DFT results

ωB97X-D3(BJ) predicts that gaseous LuCl⁺ (doublet, cation of: lutetium monochloride) has an interatomic distance d(Lu-Cl) of 2.274 angstrom.
ωB97X-D3(BJ) gives gaseous LuCl (name: lutetium monochloride) an interatomic distance d(Lu-Cl) of 2.370 angstrom.